| crystal | case | functional | remark | result |
|---|---|---|---|---|
| gas-phase abstraction from BBr3 by GeH3 to form BBr2 and GeH3Br | - | transition-state theory with Eckart tunneling on ωB97M-V//ωB97X-D3(BJ) | - | log10 k at 100 °C (high-pressure limit, k in cm³ molecule⁻¹ s⁻¹) -24.2; log10 k at 200 °C (high-pressure limit, k in cm³ molecule⁻¹ s⁻¹) -22.0; log10 k at 300 °C (high-pressure limit, k in cm³ molecule⁻¹ s⁻¹) -20.5; log10 k at 400 °C (high-pressure limit, k in cm³ molecule⁻¹ s⁻¹) -19.4 |
| the gas-phase dissociative ionization e⁻ + TiCl3(hfac) → TiCl2(hfac) + Cl⁺ + 2 e⁻ | hfac: hexafluoroacetylacetonato | B2GP-PLYP-D3(BJ)//ωB97X-D3(BJ) | not checked against measurements | 0 K thermochemical threshold energy 16.16 eV |
| a-In-Zn-O (cation ratio In:Zn = 5:1) | In atom (bonded to 5 O; 2.83 Å from the defect) at an O vacancy holding one H (charge +1; as H on metal; the missing O was bonded to 3 In; nearest metals In at 1.9 Å, In at 2.0 Å, In at 2.1 Å, Zn at 3.5 Å and In at 3.5 Å) | HSE06 on r2SCAN geometries | such values missed their lab check, which had only other elements; a learned potential made the glass | indium-115 quadrupolar coupling C_Q -196 MHz |
| In-Ga-Zn oxide (amorphous, 3:1:2 metal atomic ratio) | O atom (bonded to 3 In and 1 Zn; 3.16 Å from the defect) at an O vacancy with one H 3.6 Å away (charge -1; as H on metal; the missing O was bonded to 3 In and 1 Ga; the metals nearest to the vacant site are Zn at 1.5 Å, Ga at 1.6 Å, In at 2.5 Å, Zn at 2.8 Å and Zn at 3.5 Å) | r²SCAN | not checked against measurements; a learned potential made the glass; it may ionize in a larger cell; metals trap two of the electrons, and in HSE06 such forms are almost never as stable as charge +1; without the cell's charged background, about 0.2 eV higher per unit of positive charge; with the core hole its sign may differ | O 1s binding energy shift without final-state effects, relative to the O average in the defect-free film -0.14 eV; O 1s BE shift (initial state only, same atom, defective minus pristine) -0.13 eV |